Simulation summary

crystal & space group & case & theory & remark & result \\
\hline
CdSe (cadmium(II) selenide) & #216 & stretched along [111], otherwise unconstrained & PBEsol & - & true tensile stress at 1% strain 0.60 GPa; true tensile stress at 2.5% strain 1.52 GPa; true tensile stress at 5% strain 3.10 GPa; true tensile stress at 7.5% strain 4.70 GPa; true tensile stress at 10% strain 6.24 GPa; true tensile stress at 12.5% strain 7.61 GPa \\
pristine cobalt (0001) substrate & - & Al atom (in CH3Al; bonded to C, and to 3 Co of the surface) of reacted AlHMe2 (split into CH3Al (on Co), H (on Co) and CH3 (on Co)), adsorbate coverage of 1.19 per nm² & RPBE ΔSCF on r2SCAN+rVV10 geometries & not checked against measurements; other products may be lower & core-level Al 2p3/2 binding-energy shift (relative to Al bonded to H and 2 C in gaseous AlHMe2, after adding the adsorbate-free surface's work function) -2.46 eV \\
first transition state in the aqueous cleavage of the Ge-Ge bond of Ge(OH)F2-GeH3 (a cluster model of germanium) by OH⁻ & - & 3 further explicit waters, etchant at 1 mol/L, associative path; at this point: Ge-O forms and 2 H transfers & ωB97M-V/SMD//B3LYP-D4 & - & Ge-Ge Wiberg bond order (bond to the leaving group) 0.91; IAO partial charge of the central Ge 1.40 e; net atomic charge of the leaving Ge from IAO population analysis 0.30 e; WBI(Ge–O, forming) 0.22 \\
a-InGaZnO₄ at a low density of 5.53 g/cm³ & - & O atom (neighbours Ga at 1.82 Å (which has 4 O), Ga at 1.84 Å (4 O), Zn at 1.97 Å (3 O); 2.66 Å from the defect) at an O vacancy (charge 0; the missing O was bonded to 2 Ga and 2 Zn; nearest metals Ga at 1.2 Å, Zn at 1.8 Å, Zn at 1.9 Å, Ga at 2.6 Å and Ga at 2.9 Å), spectral broadening 1 eV, measured ZnO peak used as the energy calibration standard & r2SCAN with a full core hole & such values missed their lab check; a learned potential made the glass & O K-edge XANES onset energy at σ = 0.25 Mb 532.77 eV; centre of gravity of the oxygen K-edge X-ray absorption spectrum over 528–548 eV 538.73 eV; X-ray absorption peak energy E_p (O K edge, 1st of 2 peaks) 534.5 eV; hν at the 2nd of 2 O K-edge absorption maxima 537.4 eV \\